[r2SCAN] SrAsH (R3m, no. 160), under biaxial strain of +1.5% in the (0001) plane: strong-absorption onset (α = 10 μm⁻¹) = 2.237 eV, reflectivity at 589 nm = 28.40 %, refractive index at 589 nm = 3.270, 589 nm extinction coefficient = 0.189, refractive index at 193 nm = 1.775, 193 nm extinction coefficient = 1.810
[GLLB-SC] Co8P8Te5Se3 (P1), -2% biaxial strain in the (001) plane: calculated band gap = 0.55 eV